formula & system & functional & remark & energy of the initial state relative to the neutral dangling bond alone and HCl in the gas [eV] \\
\hline
a Ga dangling bond (backed by two As and one O) near the interface of Al2O3 on cation-terminated In0.5Ga0.5As(001) & 0.5 Å into the In0.5Ga0.5As from interface 1, the upper cation-terminated (001) face of In0.5Ga0.5As against Al2O3, total charge 0, reaction: among the atoms of Ga• + HCl, a step that breaks As-In, In-O, O-Al and Cl-H and forms In-O, In-Cl, Ga-H and Al-O & r2SCAN+rVV10 & one path at one site in one model; an end point may not be fully relaxed; the reactants have a lower arrangement; not checked against measurements & -0.40 \\
an In dangling bond (backed by two P and one O) near the interface of Al2O3 on In-terminated InP(001) & 0.5 Å into the InP from interface 1, the upper cation-terminated (001) face of InP against Al2O3, total charge 0, reaction: In• + HCl → In-Cl + H & RPBE & one path at one site in one model; the released atom ends up bonded, not free; not checked against measurements & 0.66 \\